At the r²SCAN+rVV10 level, the reaction La-O + NH3 → La-NH2 + H-O of one molecule with one La-O bond in amorphous LaAlO3 (at one 2.59 Å bond picked as typical, with the attacked La bonded to 7 O, and the leaving O to 1 Al and 3 La at angles of 92°, 99° and 102° to the bond, in the product) (remark: a learned potential made the glass; other bonds change too) shows a La–O distance (attacked atom to leaving atom) of 4.07 angstrom, a La–N distance (attacked atom to the molecule's N) of 2.57 angstrom, a separation of the migrating hydrogen from the molecule-derived nitrogen of 5.33 angstrom and a d(O_leaving–H_transferred) of 1.01 angstrom.
At the r²SCAN+rVV10 level, the reaction La-O + H2O → La-OH + H-O of one molecule with one La-O bond in La2Si2O7 in the amorphous state (one site picked for a low TS (d(La–O) = 2.16 Å, CN(attacked La) = 6 O, CN(leaving O) = 3 La, ∠La–O–La = 127° and 138° to the bond), product) (remark: a learned potential made the glass; other bonds change too; the attacked bond doesn't fully break) shows a La–O distance (attacked atom to leaving atom) of 2.44 angstrom, a La–O distance (attacked atom to the molecule's O) of 2.34 angstrom, a separation of the migrating hydrogen from the molecule-derived oxygen of 2.98 angstrom and a d(O_leaving–H_transferred) of 0.98 angstrom.